Simulation summary

We ran r2SCAN+rVV10 on acetone adsorbed on amorphous Al2O3 with 7.2 OH per nm² (adsorbed as the whole molecule, 0.90 per square nanometre) (remark: one small patch, and a learned potential made the glass; the surface is metastable, as it has a lower form) and found that its adsorbate net charge from Bader analysis is -0.01 e and its change in vacuum level on adsorption is -1.00 eV. When Rh(C2H4)2(acac) adsorbed on Rh(211) (acac: acetylacetonate) is calculated with RPBE//rev-vdW-DF2 (remark: the same calculation in rev-vdW-DF2 missed its lab check), the adsorption energy E_ads (negative = bound) is -0.04 eV and the formation energy w.r.t. Rh(s) + CH4(g) + H2O(g) + H2(g) is 11.23 eV. We ran r2SCAN with semicore states on an O atom (bonded to 1 In and 2 Ga at 1.81 to 2.15 Å) in a-InGaZnO4 at a low density of 5.24 g/cm³ (pristine, quenched model 8) (remark: such values missed their lab check; a learned potential made the glass) and found that its ¹⁷O C_Q is 4.23 MHz. We ran HSE06 on r2SCAN+rVV10 geometries on Ti-doped polar orthorhombic ZrO2 (Pca2₁) with Ti on 6.25% of cation sites (uniform switching with polar-spacer interchange, (111) film, ε_biax = +2%, one quasirandom Zr30Ti2O64 cell) (remark: not checked against measurements) and found that its ferroelectric switching energy barrier is 18.6 meV per formula unit. When the etch step *In + *PH2 + HF(g) → *In-F + PH3(g) (HF turning PH2 into PH3; once the site has reacted with 1 HF) on InP(100)-(2×2), ending in P dimers with one H each (cell area 1.39 nm²) is calculated with transition-state theory on RPBE//r2SCAN+rVV10 (remark: not checked against measurements; a spin crossing wasn't calculated; the products lie above the transition state), the log10 of the gas-surface reaction rate per open site in s⁻¹ at 1 Torr and 25 °C, gas phase as the initial state is -2.1, the log10 of the gas-surface reaction rate per open site in s⁻¹ at 1 Torr and 250 °C, gas phase as the initial state is -0.2, the log10 of the gas-surface reaction rate per open site in s⁻¹ at 1 Torr and 600 °C, gas phase as the initial state is 0.9 and the log10 of the first-order rate constant in s⁻¹ for reaction of the adsorbed reactant at 25 °C is 5.1. When the gas-phase dissociative electron attachment e⁻ + MeSH → SMe + H⁻ (parent molecule: methanethiol) is calculated with PBE0-D3(BJ)//ωB97X-D3(BJ) (remark: not checked against measurements), the thermodynamic threshold (T = 0 K) is 2.96 eV. When the dissociation of adsorbed MoNF4 into adsorbed MoF4 and N on Mo/N-terminated β-Mo2N(001) is calculated with harmonic transition-state theory on r2SCAN+rVV10//rev-vdW-DF2 (remark: the same calculation in rev-vdW-DF2 missed its lab check on barriers; may include the slab's own magnetism), the log10(kf/s⁻¹) at 200 °C is -1.6, the log10(kf/s⁻¹) at 300 °C is 1.0, the log10(kf/s⁻¹) at 400 °C is 2.9 and the log10(k_rev/s⁻¹) at 300 °C, per site at unit coverages is -3.6. When Ir_Al in wurtzite aluminum nitride is calculated with DD-RSH-CAM (remark: a charge may not be stable), the lowest stable charge state q is -4 e. We ran r2SCAN on r2SCAN+rVV10 geometries on a C atom (in CH4O2S, which has no bond to the surface; bonded to 3 H and S) of reacted MeSO3H (split into CH4O2S (with no bond to the surface) and O (on Si)) on silicon (100) surface (2×1) whose dimers each carry one hydrogen atom and one OH group, with all the groups on the same side of the row (surface coverage 0.85 nm⁻²) (remark: other products may be lower) and found that its ground-state q_Bader(C) is -0.11 e, its final-state Bader charge of C, including the core-hole charge is -1.15 e and its Bader electrons gained by the adsorbate upon core-hole creation (overestimates the charge transfer) is 0.10. We ran ωB97M-V/SMD//B3LYP-D4 with no outer waters on the [ZrCl2(H2O)6]2+ cation in aqueous media (triangular dodecahedron, spin multiplicity 1) and found that its Wiberg index for the zirconium–chlorine bond is 0.81, its lowest Zr–OH2 Wiberg bond index is 0.33 and its maximum zirconium–water bond order (Wiberg) is 0.39. We ran HSE06 on r2SCAN+rVV10 geometries on ZrO2 with the monoclinic P21/c structure and dual cation substitution by In (3.12%) and Nb (3.12%) (zero external stress, random alloy modelled by one Zr30InNbO64 SQS) (remark: not checked against measurements) and found that its computed E_gap (counting any defect levels) is 4.60 eV. When a Pca2_1 Hf0.5Zr0.5O2 (001) slab in vacuum (6 cation layers) (polar axis c, Hf and Zr in alternate planes, with 1 × (O²⁻ added on the positive face and O²⁻ taken off on the negative face) per 26 Å² cell, faces named by its polarization as cut) is calculated with HSE06 on r2SCAN+rVV10 geometries (remark: not checked against measurements), the bulk energy of the parent phase with respect to monoclinic P21/c bulk is 67.1 meV per cation. When Si3Ge (space group P-4m2) with 12.5% of the Ge atoms replaced by Ga (1.5×10²¹ cm⁻³) (ordered alloy, periodic dopants in charge state q = 0, undoped lattice parameters from r2SCAN, w/o SOC) is calculated with HSE06 on r2SCAN geometries (remark: not checked against measurements), the Fermi-surface band velocity as a fraction of the undoped band's, corrected for folding by the dopant superlattice is 1.01, the unfolded spectral weight at the Fermi wave vector kF is 85 %, the site-projected band weight on Ga (Fermi surface) is 8.9 % and the replaced-atom character of the undoped band at the Fermi surface is 4.2 %. When bis(acetylacetonato)dioxomolybdenum adsorbed on a full inhibitor layer of bis(dimethylamino)dimethylsilane (bound by SiMe2(NMe2)2 → SiC6H17N2* + ½ H2; 2.0 per nm²) on bare Mo(110) slab (lateral cell area 1.54 nm², under 10 Pa of gas) is calculated with transition-state theory on rev-vdW-DF2//r2SCAN+rVV10 (remark: not checked against measurements; it binds more strongly between the inhibitors; the adsorbed precursor is ionized, so this holds only at about one per cell; with estimated vibrations), the lg θeq for molecular adsorption at 250 °C, with no reactions considered is -5.5. We ran RPBE//r2SCAN+rVV10 on the reaction O-SiMe3* + AlCl3 → O-AlCl2* + SiMe3Cl (inhibitor's displacement; following O-H* + SiMe3(NMe2) → O-SiMe3* + HNMe2; the grafted Si is bonded to one O of the surface) on alpha-cristobalite SiO2 (101) surface, single silanol coverage 4.9 /nm² (surface supercell of 1.63 nm²) (remark: not checked against measurements; other bonds change too) and found that its reaction energy ΔE, separated reactants → separated products is -0.57 eV, its ΔE_rxn from the separated reactants to the adsorbed products, prior to desorption is -0.37 eV and its desorption energy of the gaseous product is -0.21 eV. We ran optB88-vdW//rev-vdW-DF2 on splitting of chemisorbed CH3CH into adsorbed CH2CH and a hydrogen adatom on Si-terminated Mo3Si(110) (remark: the same calculation in rev-vdW-DF2 missed its lab check) and found that its ETS − EIS, with the adsorbed reactant as initial state is 0.60 eV.